Simulation summary

At the PBEsol level, a neutral Au vacancy (next to 11 Au and 1 Ti) in TiAu8 (I4/mmm) (27-atom cell, Au-rich) shows a defect formation energy of 0.7 eV.
At the OFR2 level, a Sb dopant on a Zn site (4-fold site) in Zn$_3$Ga$_2$Si$_3$N$_8$ (No. 35) (substitution level 1/6) (remark: doubtful: the moment doesn't fit the electron count, so bands are partly filled on this k-mesh) shows a net spin moment of the cell of 0.851 μB and a largest spin moment on one atom of 0.210 μB.
At the r2SCAN level, Ba$_4$Pt$_4$In$_2$SnPbGe$_8$ (No. 107) shows an energy of formation of -0.6 eV per atom.
At the PBEsol level, the (100) surface of KNi2Sb2P2 (Immm) (6.3 Å film) shows a surface energy of 0.8 J/m².
At the LAK level, Hf$_6$SiBi$_2$ (No. 157) shows a density of states within about 0.4 eV of the Fermi level of 0.496 states/eV per atom.
According to r²SCAN+rVV10, Sn$_2$InSbSe$_5$ (No. 36) has a shear modulus (Hill average) of 13.92 GPa, a Young's modulus (Hill average) of 35.87 GPa and a Poisson's ratio (Hill average) of 0.289.
According to r2SCAN, Cs$_4$Na$_4$Tl$_4$BiSb$_3$ (No. 160) has a volume of 40 Å³ per atom.
At the r2SCAN level, Hf substituting for Al (6-fold site) in Pt2Al3 (P-3m1) (1 in 18) shows a lattice constant a of 4.254 Å, a lattice constant c of 5.195 Å, a mean distance from the doped site to its 6 nearest neighbours of 2.665 Å and a change in volume per atom of 2.167 %.
According to HSE06, Sr$_2$IrRh$_4$Sb$_3$ (No. 115) has a density of states within about 0.4 eV of the Fermi level of 0.503 states/eV per atom.
At the PBEsol level, YbPt$_2$B (11$\bar{2}$0) (No. 180) (d$_{slab}$ = 6.2 Å) (remark: doubtful) shows a density of states within about 0.2 eV of the Fermi level of 3.393 states/eV per atom.
According to r2SCAN, LaRhSn$_3$ (No. 107) has a density of states within about 0.4 eV of the Fermi level of 0.351 states/eV per atom.
At the r2SCAN level, ThSi2-type YSi2 (I41/amd) shows a lattice constant a of 3.987 Å and a lattice constant c of 14.42 Å. In the lab, it shows a = 4.04, c = 13.42 Å (alpha-ThSi2 type).
At the vdW-DF2 level, Ag2In (I41/amd) (remark: doubtful: it includes the strain energy of another functional's geometry) shows an energy of formation of 0.2 eV per atom.
At the mBEEF level, neutral C in an interstitial position in VW$_2$Si$_6$ (No. 21) (supercell of 36 atoms) shows a density of states within about 0.4 eV of the Fermi level of 0.231 states/eV per atom.
At the PBEsol+DMFT level, a (100)-oriented film of Mg$_2$Ru$_2$Sn (≈10-Å-thick layer with the outermost Mg substituted by Cd, indices in the ordered crystal's lattice basis) shows a largest lasting moment of a d shell in the paramagnet of 0.507 μB, a largest instantaneous moment of a d shell of 1.521 μB and a mass enhancement of the quasiparticles of 1.416.
At the r2SCAN level, Zn substituting for Mg in Mg2Sc6CO (Fm-3m) (1 in 6) shows a density of states within about 0.4 eV of the Fermi level of 0.760 states/eV per atom.
According to DD-r²SCANH, LuAlHF$_5$ (No. 107) has a calculated band gap of 11.0 eV.
According to vdW-DF-cx, Ti$_5$VIr$_6$ (001) (No. 71) (d$_{slab}$ = 12.1 Å) (remark: doubtful) has a work function of 4.0 eV.
According to rVV10, neutral Cu in an interstitial position in VPt$_2$Se$_4$Te$_2$ (No. 12) (27-atom cell, μ$_i$ = μ$_i$(pure element)) has a defect formation energy of 0.4 eV.
According to PET-OMat-S (machine-learned potential), Au$_3$Cu$_7$ (No. 12) has a volume of 14 Å³ per atom.
According to LDA, Mg$_3$PtAu$_2$ (101) (No. 123) (d$_{slab}$ = 9.1 Å) has a density of states within about 0.2 eV of the Fermi level of 0.359 states/eV per atom.
At the PBEsol level, Ta$_2$Nb$_2$TiC$_5$ (No. 160) shows a density of states within about 0.4 eV of the Fermi level of 0.325 states/eV per atom.
According to PBEsol, Rh$_6$CoPt$_2$ (100) (No. 12) (d$_{slab}$ = 5.4 Å) has a density of states within about 0.2 eV of the Fermi level of 1.942 states/eV per atom, a spin polarisation near the Fermi level of -3.12 % and a largest spin moment on one atom of 1.897 μB.
According to r2SCAN, the (100) surface of Pt2AuGa2 (P4/mbm) (14.8 Å film) has a density of states within about 0.2 eV of the Fermi level of 0.246 states/eV per atom.